Computed values

SevenNet-0 (machine-learned potential) gives GeGa₂Te₄ [I4̄m2] a minimum optical phonon frequency ω_min at the Γ point (imaginary modes negative) of -50.55 cm-1.

GGA-PBEsol predicts that a two-dimensional (2D) nanosheet of ordered W₀.₅Mo₀.₅Te₂ (biaxially strained in plane by -2%) has a hole effective mass m_h* harmonically averaged over directions of 0.601 m_e, a strain energy E_s of 10.55 meV/atom and an average in-plane stress (tensile positive) of -2.441 N/m.

GGA-PBEsol gives HfZr2TiN4 [Pmm2] (-3% biaxial strain in the (001) plane) a DOS near E_F (about ±0.2 eV) of 0.342 states/eV per atom, a strain energy E_s of 37.03 meV/atom and a mean in-plane stress (negative in compression) of -18.26 GPa.

r²SCAN gives Zr7NiSi8 [Pm] (on the lattice of Ti7NiSi8) a calculated band gap of 0.00 eV.

PBE0 predicts that BaTe₂ [I4/mcm] ((001)-plane biaxial strain: +2%) has a calculated E_g^dir of 2.701 eV.

PET-OMat-S (machine-learned potential) gives Sn₂CGe [P6₃mc] an elastic stiffness c44 of 26.66 GPa.

DFT-LDA gives La2ScFeO6 [P4/mmm] (at 3 GPa) a magnetic moment per atom of 0.22 Bohr magnetons per atom.

GGA-PBEsol predicts that Co₇Mo₃Ti₃ [R3m] has a DOS near E_F (about ±0.4 eV) of 1.353 states/eV per atom.

PBEsol+D3(BJ) predicts that Mg2SSe [R-3m] (+2.4% biaxial strain in the (11-20) plane) has a hole effective mass m_h* harmonically averaged over directions of 0.385 m_e, a strain energy E_s of 10.20 meV/atom and a mean in-plane stress (negative in compression) of 3.569 GPa.

r²SCAN gives K₃ClI₂ [P3̄m1] ((112̄0)-plane biaxial strain: -2.4%) an a of 4.755 Å, a lattice constant c of 11.57 Å, a density ρ of 2.917 g/cm³, an average nearest-neighbour interatomic distance of 3.286 Å, a shortest center-to-vertex distance in the K coordination polyhedron of 3.141 Å and a maximum first-shell bond length around potassium of 3.494 Å.

rev-vdW-DF2 predicts that SnPt2S6 [P-31m] (-2% biaxial strain in the (0001) plane) (remark: doubtful) has a CBM effective mass of 0.68 m_e.

r²SCAN predicts that Ta3MoS6 [R3] (remark: doubtful: it includes the strain energy of another functional's geometry) has a ΔE_f of -0.95 eV/atom.

MACE-MPA-0 (machine-learned potential) gives ReCrS₆ [P4/m] a minimum optical phonon frequency ω_min at the Γ point (imaginary modes negative) of -59.68 cm-1.

GGA-PBEsol predicts that Cd₆S₃Se₂Te [Cm] (ε_[010] = +0.8%, uniaxial) has a strain energy E_s of 0.195 meV/atom and a σ (uniaxial, tension positive) of 0.361 GPa.

revTPSS gives Ni₃CoFe₂B₆ [Amm2] ((010)-plane biaxial strain: -2.25%) a magnetic moment per atom of 0.22 Bohr magnetons per atom.

HSEsol predicts that VTi₂HfO₈ [Pm] (ε_[100] = +0.8%, uniaxial) has a calculated band gap of 2.72 eV.

rSCAN predicts that a sheet of MnPS3 (on the lattice of MnPSe3) has a magnetic moment per atom of 1.00 Bohr magnetons per atom.

GGA-PBEsol gives Pb₄SeSTe₂ [P2/m] a K_0 of 50 GPa.

SevenNet-l3i5 (machine-learned potential) predicts that AlB₄N₄Sb [Cm] (remark: doubtful: it includes the strain energy of another functional's geometry) has a ΔE_f of -0.51 eV/atom.

GGA-PBE gives Hg₆S₃Te₂Se [P31m] a density ρ of 7.360 g/cm³, an a of 7.657 Å, a lattice constant c of 7.260 Å and a mean bond length between the Hg site and its 4 nearest neighbours of 2.716 Å.

r²SCAN+rVV10 predicts that Co₅Ir₃ [Cmm2] has a magnetic moment per atom of 1.29 Bohr magnetons per atom.

GGA-PBEsol predicts that TiCdN₂ [R3̄m] ((0001)-plane biaxial strain: -0.8%) has an a of 3.075 Å, a lattice constant c of 16.18 Å, a density ρ of 7.079 g/cm³, an average nearest-neighbour interatomic distance of 2.159 Å, a shortest center-to-vertex distance in the N coordination polyhedron of 2.079 Å and a maximum first-shell bond length around nitrogen of 2.079 Å.

PET-OMat-S+D3(BJ) (machine-learned potential) predicts that beta-Ge₃N₄ (ε_[11̄00] = -1.5%, uniaxial) has a V/N of 12.4 A^3/atom.

GGA-PBEsol gives HfNb2Mo3N6 [P-6m2] (P-6m2 order with 17% unlike pairs) a calculated band gap of 0.00 eV.

PET-OMat-S (machine-learned potential) gives anatase TiO2 [I41/amd] (-3% biaxial strain in the (110) plane) a strain energy E_s of 14.11 meV/atom and a mean in-plane stress (negative in compression) of -6.589 GPa.

PBE+D4 predicts that antifluorite Na₂S has an energy difference ΔE with respect to the P63/mmc phase of -88.43 meV/atom.

GGA-PBEsol predicts that NbTaNa₂O₆ [R3̄] has a density ρ of 5.860 g/cm³, an average nearest-neighbour interatomic distance of 2.059 Å, an a of 5.485 Å, a lattice constant c of 13.56 Å and a mean bond length between the Na site and its 3 nearest neighbours of 2.398 Å.

GGA-PBEsol predicts that In [P6/mmm] has a density ρ of 7.232 g/cm³, an average nearest-neighbour interatomic distance of 3.050 Å, an a of 3.159 Å, a lattice constant c of 3.050 Å and a mean bond length between the In site and its 6 nearest neighbours of 3.123 Å. In experiments on In (phase not stated), the density is 7.28 g/cm³ (4.2 K).

GGA-PBE gives Al₂InSc₂N₅ [C2/m] a ΔE_f of -1.09 eV/atom.

revTPSS gives Al₂InBN₄ [P3m1] a CBM effective mass of 0.27 m_e.

PBE+U predicts that V₈RbO₁₆ [P1̄] has a V/N of 12.3 A^3/atom.

PET-OMat-S (machine-learned potential) gives TiMo2Ni9 [R3m] (+1% uniaxial strain along [0001], other dimensions held) a strain energy E_s of 1.197 meV/atom and a σ (uniaxial, tension positive) of 3.230 GPa.